Formula & Symmetry & System & Method & Remark & Result \\
\hline
Fr$_{3}$CsAt$_{4}$ & No. 229 & - & DFT-PBEsol & - & hole mass (harmonic mean over directions) 0.873 m_e; shear modulus (Hill average) 7.21 GPa; Young's modulus (Hill average) 18.01 GPa; highest zone-centre vibration of the computed cell 52.40 cm⁻¹; energy of mixing from FrAt and CsAt in the Pm-3m structure 0.657 meV/atom; Poisson's ratio (Hill average) 0.248 \\
FrAgO$_{2}$ & No. 63 & - & mTASK & doubtful & hole mass (harmonic mean over directions) 2.338 m_e \\
LuInP$_{2}$O$_{8}$ & No. 119 & - & vdW-DF & doubtful & hole mass (harmonic mean over directions) 2.867 m_e \\
ordered Cs$_{0.5}$Na$_{0.5}$LiSnS$_{2}$ & No. 8 & - & DFT-PBEsol & - & hole mass (harmonic mean over directions) 1.776 m_e; shear modulus (Hill average) 4.41 GPa; Young's modulus (Hill average) 11.64 GPa; Poisson's ratio (Hill average) 0.320; longitudinal speed of sound in a polycrystal 2.231 km/s \\
NaAlO$_{2}$ & No. 194 & in the AgAlO$_{2}$ lattice & DFT (LDA) & - & hole mass (harmonic mean over directions) 1.048 m_e \\
CaSnBr$_{4}$ & No. 12 & - & r²SCAN+rVV10 & - & hole mass (harmonic mean over directions) 0.745 m_e \\
SrVAsO$_{6}$ & No. 149 & - & TASK & doubtful & hole mass (harmonic mean over directions) 7.577 m_e \\
Pb$_{2}$SnI$_{6}$ & No. 166 & - & rVV10 & - & hole mass (harmonic mean over directions) 0.721 m_e; shear modulus (Hill average) 7.42 GPa; Young's modulus (Hill average) 19.42 GPa; elastic constant C11 28.21 GPa; elastic constant C12 11.35 GPa \\